First-principles data

HSE06 on r2SCAN geometries run on amorphous ternary oxide containing gallium and zinc in a mole ratio of 2 to 1, O atom (bonded to 2 Ga and 2 Zn; 3.95 Å from the defect) at interstitial H (charge -1; as a hydroxyl; nearest metals Ga at 2.4 Å, Ga at 2.4 Å, Ga at 2.5 Å, Ga at 2.5 Å and Ga at 2.6 Å) (remark: such values missed their lab check; a learned potential made the glass; metals trap two of the electrons, and in HSE06 such forms are almost never as stable as charge +1) finished: ¹⁷O QCC (C_Q) = 1.59 MHz
LAK on r2SCAN geometries run on a-InGaZnO (In:Ga:Zn = 1:1:2), O atom (bonded to 2 In and 2 Zn; 3.07 Å from the defect) at an O vacancy (charge +2; the missing O was bonded to 1 In and 3 Zn; nearest metals In at 2.1 Å, Zn at 2.3 Å, Zn at 2.5 Å, Zn at 2.8 Å and Ga at 3.4 Å) (remark: such values missed their lab check; a learned potential made the glass) finished: ¹⁷O QCC (C_Q) = -2.53 MHz
r2SCAN run on a-InGaZnO (In:Ga:Zn = 10:1:1), O atom (bonded to 4 In at 2.11 to 2.33 Å), defect-free quenched configuration #1 (remark: such values missed their lab check; a learned potential made the glass; the sign means little, as η is near 1) finished: ¹⁷O QCC (C_Q) = 2.26 MHz, EFG asymmetry parameter η = 0.99
HSE06 on r2SCAN geometries run on amorphous ternary oxide containing gallium and zinc in a mole ratio of 5 to 1, O atom (bonded to 2 Ga and 2 Zn at 1.92 to 2.10 Å), defect-free quenched configuration #1 (remark: such values missed their lab check; a learned potential made the glass; the sign means little, as η is near 1) finished: ¹⁷O QCC (C_Q) = -1.75 MHz
r2SCAN run on amorphous In-Ga oxide (In:Ga = 1:2), O atom (bonded to 3 Ga at 1.88 to 1.92 Å), defect-free, quenched sample 2 (remark: such values missed their lab check; a learned potential made the glass) finished: ¹⁷O QCC (C_Q) = 6.11 MHz, EFG asymmetry parameter η = 0.22
HSE06 on r2SCAN geometries run on amorphous InGaZnO4 generated with a cooling rate of 270 K/ps, O atom (bonded to 1 In, 1 Ga and 2 Zn at 1.89 to 2.15 Å), defect-free quenched configuration #7 (remark: such values missed their lab check; a learned potential made the glass) finished: ¹⁷O QCC (C_Q) = -3.52 MHz
HSE06 on r2SCAN geometries run on a-InGaZnO (In:Ga:Zn = 2:1:1), O atom (bonded to 1 In and 2 Ga; 2.84 Å from the defect) at an O vacancy (charge 0; the missing O was bonded to 1 In, 1 Ga and 1 Zn; nearest metals Ga at 1.5 Å, In at 1.7 Å, Zn at 2.0 Å, Ga at 3.1 Å and Zn at 3.5 Å) (remark: such values missed their lab check; a learned potential made the glass) finished: ¹⁷O QCC (C_Q) = 5.76 MHz
LAK on r2SCAN geometries run on amorphous In-Ga-Zn oxide (In:Ga:Zn = 4:2:3), O atom (bonded to 1 Ga and 2 Zn; 3.28 Å from the defect) at an O vacancy holding one H (charge +1; as H on metal; the missing O was bonded to 2 In and 1 Zn; nearest metals In at 2.0 Å, Zn at 2.1 Å, In at 2.1 Å, Ga at 3.5 Å and In at 3.5 Å) (remark: such values missed their lab check; a learned potential made the glass) finished: ¹⁷O QCC (C_Q) = 4.14 MHz